{"compound": "tungsten tetraboride", "space_group": "Immm, no. 71", "system": "keeping the CrB4 lattice", "method": "GGA-PBEsol", "nearest-neighbor distance averaged over all atoms [angstrom]": 1.761, "mean distance d_avg of the 12 nearest atoms from the W site [angstrom]": 2.166}